First-principles data

NbVPd2 (P4/mmm) by r2SCAN => E_f -0.2 eV per atom
CrMn4Co3 (P4/mmm) by r2SCAN => E_f -0.1 eV per atom
Pr2MoTe4O14 (P-1) by r2SCAN => E_f -2.0 eV per atom
Ba2CuRuO6 (I4/mmm) by r2SCAN => E_f -1.9 eV per atom
GaPaSnO6 (P-31c) by r2SCAN => E_f -2.7 eV per atom
Sc₄AgZnGa₂ (R3̄m, No. 166) by r2SCAN => E_f -0.5 eV per atom
Zr₃Rh₄As₄ (Pm, No. 6) by r2SCAN => E_f -1.0 eV per atom
CsPr(SeO4)2 (P-3) by r2SCAN => E_f -1.7 eV per atom
CrTi₃(PO₄)₆ (R3, No. 146) by r2SCAN => E_f -2.5 eV per atom
La₄Zn₇Ge₆ (C2/m, No. 12) by r2SCAN => E_f -0.6 eV per atom
CaMoN₂ (P6₃/mmc, No. 194) by r2SCAN => E_f -1.1 eV per atom
K₄NdEr₃Se₈ (R3̄m, No. 166) by r2SCAN+rVV10 => E_f -2.0 eV per atom
CaPdTe (P6₃mc, No. 186) by r2SCAN => E_f -1.2 eV per atom
TaMnRu₂ (P4/mmm, No. 123) by r2SCAN => E_f -0.4 eV per atom
La₃Ni₂ (R3̄c, No. 167) by r2SCAN => E_f -0.2 eV per atom
LiHgBr₃ (Cmc2₁, No. 36) by r2SCAN+rVV10 => E_f -1.0 eV per atom
Pd₃Zn₃Al₂ (P6̄2m, No. 189) by r2SCAN => E_f -0.6 eV per atom
Mg3Ag3Au2 (Pmmm) by r2SCAN => E_f -0.3 eV per atom
CaHf₅N₆ (C2/m, No. 12) by r2SCAN => E_f -1.9 eV per atom
AgSeO3 (C2/m) by r2SCAN+rVV10 => E_f -0.6 eV per atom
YAlSe₃ (Pm, No. 6) by r2SCAN+rVV10 => E_f -1.5 eV per atom
Sc₃InO (Pmmm, No. 47) by r2SCAN => E_f -1.5 eV per atom
CaIr3P2 (C2/m) by r2SCAN => E_f -0.8 eV per atom
MnFe₆Ge₆ (P6/mmm, No. 191) by r2SCAN => E_f 0.0 eV per atom